Computed values

Ac2S2Te in P-3m1, (11-20) surface, 9.7 Å film by DFT-HSE06 -> calculated direct band gap 2.847 eV
LiSrAs (010) surface in Pnma, 6.7 Å film by GW (G0W0 from r²SCAN) -> calculated direct band gap 2.213 eV